DFT results

crystal  symmetry  case  method  remark  result
CsLuO2 (cesium lutetium oxide)  P6_3/mmc  on the lattice of RbLuO2  DFT-LDA  -  mean high-frequency relative permittivity 4.478; zero-frequency electronic refractive index (directional average) 2.116; optical anisotropy Δn (n_e − n_o) -0.062
AgAcPb2Se4 (silver actinium lead selenide)  I4/mmm  -  r2SCAN meta-GGA  doubtful  mean high-frequency relative permittivity 11.81; zero-frequency electronic refractive index (directional average) 3.436
Na2AgI3 (sodium silver iodide)  Immm  -  DFT-LDA  -  mean high-frequency relative permittivity 4.561; zero-frequency electronic refractive index (directional average) 2.136
La2YLuO6 (lanthanum yttrium lutetium oxide)  P2_1/c  -  r²SCAN+D3(BJ)-ATM  -  mean high-frequency relative permittivity 4.303; zero-frequency electronic refractive index (directional average) 2.074
ordered RbSbS0.5Te1.5  P1  -  DFT (PBEsol)  doubtful  mean high-frequency relative permittivity 8.518; zero-frequency electronic refractive index (directional average) 2.919
LiCuAl2O4 (lithium copper aluminum oxide)  R-3m  1 + 1 superlattice  DFT (PBEsol)  -  mean high-frequency relative permittivity 4.280; zero-frequency electronic refractive index (directional average) 2.069
Tl3VS4 (thallium vanadium sulfide)  I-43m  -  DFT (PBEsol)  -  mean high-frequency relative permittivity 8.558; zero-frequency electronic refractive index (directional average) 2.925; optical anisotropy Δn (n_e − n_o) 0.000
ordered AgAlSTe0.5Se0.5  P1  -  DFT (PBEsol)  doubtful  mean high-frequency relative permittivity 7.272; zero-frequency electronic refractive index (directional average) 2.697
Ag2CuGaF6 (silver copper gallium fluoride)  C2/m  -  DFT (PBEsol)  doubtful  mean high-frequency relative permittivity 4.000; zero-frequency electronic refractive index (directional average) 2.000
ordered Sn0.5Ge0.5S2  Pc  -  r²SCAN+D3(BJ)-ATM  -  mean high-frequency relative permittivity 5.530; zero-frequency electronic refractive index (directional average) 2.352
Al5InP3Sb3  P3m1  -  AK13  doubtful  mean high-frequency relative permittivity 8.302; zero-frequency electronic refractive index (directional average) 2.881
CaRb2Cl2Br2  I4/mmm  -  LDA+U  -  mean high-frequency relative permittivity 2.725; zero-frequency electronic refractive index (directional average) 1.651; optical anisotropy Δn (n_e − n_o) 0.018
SrPbV2O8 (strontium lead vanadium oxide)  P-3  on the lattice of SrGeV2O8  LDA+U  -  mean high-frequency relative permittivity 4.514; zero-frequency electronic refractive index (directional average) 2.125; optical anisotropy Δn (n_e − n_o) -0.008
Cs3H2Br  P-3m1  -  DFT (PBEsol)  -  mean high-frequency relative permittivity 3.006; zero-frequency electronic refractive index (directional average) 1.734; optical anisotropy Δn (n_e − n_o) 0.011
CuAg2C3N3S3  Cm  -  DFT (PBEsol)  -  mean high-frequency relative permittivity 4.196; zero-frequency electronic refractive index (directional average) 2.048
SrZn2F6 (strontium zinc fluoride)  P-31m  -  r²SCAN+D3(BJ)-ATM  -  mean high-frequency relative permittivity 2.183; zero-frequency electronic refractive index (directional average) 1.477; optical anisotropy Δn (n_e − n_o) -0.023
NbIrPb  F-43m  -  DFT (PBEsol)  doubtful  mean high-frequency relative permittivity 24.01; zero-frequency electronic refractive index (directional average) 4.900
InNa3I5Cl  P1  -  r2SCAN meta-GGA  -  mean high-frequency relative permittivity 3.704; zero-frequency electronic refractive index (directional average) 1.925
AlCuSeS  Cc  -  DFT (PBEsol)  -  mean high-frequency relative permittivity 7.594; zero-frequency electronic refractive index (directional average) 2.756
LiCaP (lithium calcium phosphide)  P-62m  -  DFT (PBEsol)  doubtful  mean high-frequency relative permittivity 8.514; zero-frequency electronic refractive index (directional average) 2.918
ordered Al0.5Ga1.5S3  P1  -  r²SCAN+D3(BJ)-ATM  -  mean high-frequency relative permittivity 5.202; zero-frequency electronic refractive index (directional average) 2.281
Rb2Ga2Br5Cl  P1  -  DFT (PBEsol)  -  mean high-frequency relative permittivity 3.045; zero-frequency electronic refractive index (directional average) 1.745
LiLaRhSb (lithium lanthanum rhodium antimonide)  F-43m  -  DFT (PBEsol)  doubtful  mean high-frequency relative permittivity 21.36; zero-frequency electronic refractive index (directional average) 4.622
ordered Mg0.5Cd0.25Hg0.25S0.25Se0.75  Amm2  -  SG4  doubtful  mean high-frequency relative permittivity 6.636; zero-frequency electronic refractive index (directional average) 2.576
Ca2ThS4 (calcium thorium sulfide)  Cmmm  -  r2SCAN meta-GGA  -  mean high-frequency relative permittivity 4.505; zero-frequency electronic refractive index (directional average) 2.122
Zn2SbBr  I-42d  -  DFT (PBEsol)  doubtful  mean high-frequency relative permittivity 8.737; zero-frequency electronic refractive index (directional average) 2.956
Ca4Sr2TeSe5  C2  -  r2SCAN meta-GGA  -  mean high-frequency relative permittivity 5.099; zero-frequency electronic refractive index (directional average) 2.258
ZrRb2Cl2Br4  C2/m  +2% uniaxial strain along [010]  DFT (PBEsol)  -  mean high-frequency relative permittivity 3.452; zero-frequency electronic refractive index (directional average) 1.858
MgIn2SiO6  R-3  -  DFT-LDA  -  mean high-frequency relative permittivity 4.339; zero-frequency electronic refractive index (directional average) 2.083; optical anisotropy Δn (n_e − n_o) -0.060
Ga3BP3Sb  Amm2  -  AK13  -  mean high-frequency relative permittivity 9.565; zero-frequency electronic refractive index (directional average) 3.093
ordered Al0.25In0.75N  P-43m  -  N12  doubtful: the k-mesh, or the interpolation on it, may be too coarse  mean high-frequency relative permittivity 8.273
Al2GaB2P5  R3m  -  DFT (PBEsol)  doubtful  mean high-frequency relative permittivity 9.843; directionally averaged lattice thermal conductivity κ_L at 300 K 24.06 W/m-K; κ_L perpendicular to c at 300 K 28.76 W/m-K; lattice contribution to the c-axis thermal conductivity at 300 K 14.67 W/m-K; mean phonon thermal conductivity κ_ph at 300 K, excluding phonon-isotope scattering 24.59 W/m-K; zero-frequency electronic refractive index (directional average) 3.137